DFT results

[WC] ordered Mg0.5Hg0.5S (space group No. 115): electron effective mass m* = 0.15 m0
[rVV10] Al2RaBr6 (space group No. 146): electron effective mass m* = 1.37 m0
[DFT-PBEsol] HfZnN2 (space group No. 122): electron effective mass m* = 0.60 m0
[DFT-r2SCAN] In2Ga2AlAs5 (space group I-4m2): electron effective mass m* = 0.05 m0
[r²SCAN+D3(BJ)] Sc2OS2 (space group No. 36): electron effective mass m* = 0.82 m0
[MS-B86bl] TiSi2C3 (space group No. 25) (remark: doubtful): electron effective mass m* = 0.53 m0
[DFT-r2SCAN] LiNaKAsS4 (space group No. 82): electron effective mass m* = 0.84 m0
[AM05] InZn2LiO4 (space group No. 121): electron effective mass m* = 0.23 m0
[DFT-PBEsol] Ag2CaSe2 (space group No. 164): electron effective mass m* = 0.08 m0
[DFT-PBEsol] TiNa2Tl2Te4 (space group No. 21) (remark: doubtful): electron effective mass m* = 1.56 m0
[HISS] ZnPb3Se2Te2 (space group No. 38): electron effective mass m* = 0.20 m0
[DFT-r2SCAN] YIn3Sb2Se6 (space group No. 8) (remark: doubtful): electron effective mass m* = 0.29 m0
[DFT-PBEsol] PtPdSr2H8 (space group No. 12): electron effective mass m* = 0.29 m0
[mBEEF] ordered KBr0.2I0.8 (space group No. 139): electron effective mass m* = 0.41 m0
[DFT-r2SCAN] Zn3CdMg2O6 (space group No. 156): electron effective mass m* = 0.29 m0
[HLE17] Al2MgSeSTe2 (space group No. 1): electron effective mass m* = 0.31 m0